DFT results

decomposition of adsorbed CH3OH to adsorbed CH3 and adsorbed OH on Mo(110) with 8.0 preadsorbed O atoms per nm² (A = 1.12 nm²) was studied in harmonic transition-state theory on rev-vdW-DF2 (remark: this method missed its lab check on clean surfaces' barriers; any barrier to entering the layer is left out), where its log10 of the reactive sticking probability at 300 °C, assuming no blocking by the layer equals -4.5. the reaction Ru(cymene)(chd)* → Ru(chd)* + cymene* on Ru(0001) precovered with 3.8 NH per nm² (1.59 nm² cell, chd: 1,3-cyclohexadiene, cymene: p-cymene) was studied in harmonic transition-state theory on r2SCAN+rVV10//rev-vdW-DF2 (remark: the same calculation in rev-vdW-DF2 missed its lab check on clean surfaces' barriers; any barrier to entering the layer is left out; DFT didn't follow the whole path; the saddle is mainly another motion than the bond's breaking; may be too fast, as any rise to the separated fragments isn't counted), where its log10 of the reactive sticking probability at 300 °C, assuming no blocking by the layer equals -1.4.